First-principles data

The reaction Si2Cl6(g) → SiCl3* + SiCl3* (dissociative adsorption; the two halves go to the two atoms of one dimer) at whichever two nearby dimer atoms give the lowest path (bare Si and bare Si) on clean silicon (001) surface with a 2×1 reconstruction (2.36 nm² cell) was studied in r2SCAN+rVV10, where its zero-point correction to the reaction energy (from the separated reactants to the product) equals 0.04 eV.